Calculated properties

With r2SCAN, we obtain for BaIrO3 (space group P6_3cm) a rigidity modulus of 29 GPa and a Young modulus of 77 GPa. Calculations on Y4RhSe3 (space group Cmcm) with r2SCAN yield a rigidity modulus of 32 GPa and a Young modulus of 82 GPa. With r2SCAN, we obtain for TiGeO4 (space group I-4m2) a rigidity modulus of 76 GPa and a Young modulus of 204 GPa. Calculations on Sc3InN2 (space group P6_3/mmc) with r2SCAN yield a rigidity modulus of 93 GPa and a Young modulus of 226 GPa. With r2SCAN, we obtain for Ni8Cu6Sb5 (space group I-4) a rigidity modulus of 42 GPa and a Young modulus of 116 GPa. Calculations on Ba2Ta2O7 (space group Cmcm) with r2SCAN yield a rigidity modulus of 67 GPa and a Young modulus of 167 GPa. With r2SCAN, we obtain for Pt5GeSb (space group P4/mmm) a rigidity modulus of 24 GPa and a Young modulus of 69 GPa. With r2SCAN, we obtain for Ce4CuO9 (space group Fmmm) a rigidity modulus of 69 GPa and a Young modulus of 184 GPa. With r²SCAN+rVV10, we obtain for Y4BiS2 (space group Cmcm) a rigidity modulus of 40 GPa and a Young modulus of 103 GPa. Calculations on Zr4Se3S5 (space group R3m) with r²SCAN+rVV10 yield a rigidity modulus of 29 GPa and a Young modulus of 72 GPa. With r²SCAN+D4, we obtain for LaSb3S6 (space group P2_1/m) a rigidity modulus of 17 GPa and a Young modulus of 44 GPa. With r²SCAN+rVV10, we obtain for KNi3In4 (space group R-3m) a rigidity modulus of 25 GPa and a Young modulus of 64 GPa. With r2SCAN, we obtain for In5Os(BO3)6 (space group P-1) a rigidity modulus of 78 GPa and a Young modulus of 204 GPa. With r2SCAN, we obtain for In2Hf2Ta2N3 (space group P-3m1) a rigidity modulus of 92 GPa and a Young modulus of 236 GPa. Calculations on WAs2O7 (space group P1) with r²SCAN+U yield a rigidity modulus of 39 GPa and a Young modulus of 101 GPa. With PBEsol, we obtain for BaLa2SnOS (space group P4/nmm) a rigidity modulus of 29 GPa and a Young modulus of 75 GPa. With r2SCAN, we obtain for Zr3TaC4 (space group C2/m) a rigidity modulus of 196 GPa and a Young modulus of 469 GPa. With r2SCAN, we obtain for Ba3Be2ZnSi3 (space group P-62m) a rigidity modulus of 36 GPa and a Young modulus of 87 GPa. Measurements on TiO2 (rutile, P42/mnm) find a shear modulus of 113.6 GPa (298 K) and a Young's modulus of 293 GPa. Calculations on TiO2 (space group P321) with r2SCAN yield a rigidity modulus of 104 GPa and a Young modulus of 270 GPa. Calculations on Cs2Sr2Nb3O10 (space group I4/mmm) with r²SCAN+rVV10 yield a rigidity modulus of 56 GPa and a Young modulus of 140 GPa. Calculations on (H3O)2(N2O5)(NO3)2 (space group P-1) with r²SCAN+rVV10 yield a rigidity modulus of 5 GPa and a Young modulus of 13 GPa. Calculations on Sc4Os7Ge6 (space group Im-3m) with r2SCAN yield a rigidity modulus of 92 GPa and a Young modulus of 239 GPa. With r2SCAN, we obtain for Gd2Si2O7 (space group P-1) a rigidity modulus of 52 GPa and a Young modulus of 137 GPa. Calculations on Fe8Co16Sn7P (space group Fm-3m) with r2SCAN yield a rigidity modulus of 86 GPa and a Young modulus of 224 GPa.